Simulation summary

LAK on r2SCAN geometries run on low-density amorphous InGaZnO4 (5.53 g/cm³), O atom (bonded to 2 Ga and 1 Zn; 3.00 Å from the defect) at an O vacancy (charge +2; the missing O was bonded to 2 Ga and 3 Zn; nearest metals Zn at 2.1 Å, Ga at 2.2 Å, Zn at 2.4 Å, Zn at 2.4 Å and Ga at 2.8 Å) (remark: such values missed their lab check; a learned potential made the glass; includes a lasting rearrangement of the glass) finished: ¹⁷O quadrupole coupling constant (C_Q) = 4.30 MHz